DFT results

Calculations on the band of the scissor of CH2 bonded to two C (2 modes per cell) at the reacting site after the step O-H* + SiMe3(NC4H8) → O-SiMe2(NC4H8)* + CH4 on amorphous SiO2 surface with 4.1 OH groups per nm² (A_cell = 1.5 nm²) with r2SCAN+rVV10 (remark: such values missed their lab check in r2SCAN+rVV10; one small patch, and a learned potential made the glass; the product may have lower forms) yield a harmonic wavenumber (intensity-weighted mean) of 1480 cm-1 and a harmonic wavenumber with D in place of H of 1082 cm-1.